{"compound": "AlAs (F-43m) with C replacing 1.56% of the As atoms (3.4×10²⁰ cm⁻³)", "system": "periodic neutral impurities, r2SCAN lattice of the undoped host, spin-orbit coupling neglected", "method": "TASK on r²SCAN geometries", "remark": "not checked against measurements", "p/N_A": 1}
{"compound": "γ-InSe:P (R3m) with 6.25% of Se replaced by P (1.1 × 10^21 cm^-3)", "system": "bulk layered material, dopants in the neutral charge state, periodically repeated, on the site beside 3 In below the midplane of its layer (along z), pristine-host r2SCAN+rVV10 cell, 3m point symmetry, without SOC", "method": "HSE06 on r²SCAN+rVV10 geometries", "remark": "not checked against measurements; another form is close in energy, and other methods may prefer it", "p/N_A": 1}
{"compound": "BAs (F-43m) at 6.25% C occupancy of the As site (2.3×10²¹ C atoms per cm³)", "system": "periodic neutral impurities, r2SCAN lattice of the undoped host, spin-orbit coupling neglected", "method": "LAK on r²SCAN geometries", "remark": "not checked against measurements", "p/N_A": 1}
{"compound": "InSb (F-43m) with Mg replacing 1.56% of the In atoms (2.3×10²⁰ cm⁻³)", "system": "periodic impurity array (q = 0), undoped r2SCAN+rVV10 latt. params., w/o SOC", "method": "r²SCAN", "remark": "not checked against measurements", "p/N_A": 1}
{"compound": "CdTe (F-43m) with As replacing 6.25% of the Te atoms (9.0×10²⁰ cm⁻³)", "system": "periodic impurity array (q = 0), undoped r2SCAN+rVV10 latt. params., w/o SOC", "method": "TASK on r²SCAN geometries", "remark": "not checked against measurements", "p/N_A": 1}